InNaSi₂O₆ clinopyroxene, Al substitutional on Si, site fraction 1/8 by r²SCAN -> net spin moment of the cell 1 μB, largest spin moment on one atom 0.648 μB
NiSrTeO₆ in P312, neutral O monovacancy, 27-site supercell by LDA+U -> net spin moment of the cell 2 μB, largest spin moment on one atom 0.987 μB
alpha-zinc orthovanadate, Te substitutional on vanadium, site fraction 1/4 by optB86b-vdW -> net spin moment of the cell 1 μB, largest spin moment on one atom 0.259 μB
SnZrNi₂O₆ in R3, neutral Zr antisite on the Ni site (site 1 of 2), 40-site supercell by GAM (remark: not the ground state) -> net spin moment of the cell 12 μB, largest spin moment on one atom 1.426 μB
Al₄GaB₃N₈ in Cm, neutral Al monovacancy (site 3 of 4), 48-site supercell by HLE17 -> net spin moment of the cell 2.998 μB, largest spin moment on one atom 0.649 μB
Bi₂Te₂S in P1̄, neutral Te antisite on the Bi site (6-fold site), 30-site supercell by BEEF-vdW (remark: doubtful) -> net spin moment of the cell 0.311 μB, largest spin moment on one atom 0.035 μB
GaFe₂Si in P4/mmm, Zn substitutional on Si, site fraction 1/8 by GGA-PBEsol (remark: doubtful) -> net spin moment of the cell 3.557 μB
silver tetracyanoborate in P4̄3m, Ru substitutional on Ag, site fraction 1/4 by r2SCAN+rVV10 -> net spin moment of the cell 3 μB, largest spin moment on one atom 1.847 μB
Sc₃LaO₆ in R3, neutral Sc monovacancy (site 1 of 3), 40-site supercell by r²SCAN -> net spin moment of the cell 3 μB, largest spin moment on one atom 0.589 μB
tetragonal tungsten(VI) oxide in P4/ncc, Cd substitutional on W, site fraction 1/8 by LDA -> net spin moment of the cell 0.043 μB, largest spin moment on one atom 0.007 μB
LiC₂HO₂ in P1̄, As substitutional on O (site 2 of 2), site fraction 1/16 by TASK -> net spin moment of the cell 0.999 μB, largest spin moment on one atom 0.497 μB
NaBiTi2O6 in P4mm, neutral Na vacancy, 40-atom cell by HSE (remark: doubtful) -> net spin moment of the cell 0.250 μB, largest spin moment on one atom 0.038 μB
HgCuAgGeS₄ in I4̄, Pt substitutional on Cu, site fraction 1/4 by BLYP (remark: doubtful) -> net spin moment of the cell 0.209 μB, largest spin moment on one atom 0.081 μB
B-niobium(V) oxide in C2/c, H substitutional on O (next to 3 Nb), site fraction 1/20 by vdW-DF -> net spin moment of the cell 1 μB, largest spin moment on one atom 0.533 μB
Si8C7Ge in F-43m, neutral C vacancy (site 2 of 2), 64-atom cell by LC-ωPBE (remark: doubtful) -> net spin moment of the cell 0.000 μB
MgZn2Se3 in I-4m2, Cu substituting for Mg, 20% Cu by vdW-DF-cx (remark: doubtful: the moment doesn't fit the electron count, so bands are partly filled on this k-mesh) -> net spin moment of the cell 0.821 μB, largest spin moment on one atom 0.245 μB
Sn₂S₃Se in Cm, As substitutional on S (site 3 of 3), 5.56% As doping by mBJ -> net spin moment of the cell 1 μB, largest spin moment on one atom 0.306 μB
HfSn4SSe9, As substituting for Se (site 2 of 9) in a sheet, 1 in 18 by HSE (remark: doubtful) -> net spin moment of the cell 0.000 μB, largest spin moment on one atom 0.000 μB
Cu₄AgU in F4̄3m, Hf substitutional on U, site fraction 1/4 by HSE (remark: not the ground state) -> net spin moment of the cell 6.585 μB, largest spin moment on one atom 1.980 μB
LaTaN2O in P21/m, C substituting for N (4-fold site), 1 in 12 by r2SCAN+D3(BJ) -> net spin moment of the cell 1 μB, largest spin moment on one atom 0.474 μB
La₂MgBaO₅ in Immm, neutral La monovacancy, 45-site supercell by r2SCAN+D3(BJ)-ATM -> net spin moment of the cell 3 μB, largest spin moment on one atom 0.556 μB
PdBaAsO₅ in C2/c, Te substitutional on As, site fraction 1/4 by GGA-PBEsol (remark: doubtful) -> net spin moment of the cell 0.333 μB, largest spin moment on one atom 0.046 μB
Al₂Te₅ in C2/m, Ge substitutional on Al, site fraction 1/10 by r2SCAN+D3(BJ) -> net spin moment of the cell 1 μB, largest spin moment on one atom 0.152 μB
CoAuF₆, Rh substitutional on Co in a sheet, site fraction 1/4 by vdW-DF-cx -> net spin moment of the cell 12 μB, largest spin moment on one atom 2.916 μB